DFT results

- zinc-blende InP (F-43m), Be on In's site next to Mg on In's site, charge 0, Cs symmetry, local vibrational mode: the 2nd highest of 11 found about its light atoms: HSE06 at r2SCAN's lattice (remark: the defect has a further local mode, which wasn't calculated; further local modes may be missing) harmonic mode frequency ω (64-site supercell, Brillouin zone sampled at one point) 540 1/cm